Computed values

crystal & system & theory & shortest bond from adsorbate Cl to surface Ti [Å] \\
\hline
SnCl4 adsorbed on bare TiN(100) & coverage 0.86 per nm², intact & rev-vdW-DF2 & 2.52 \\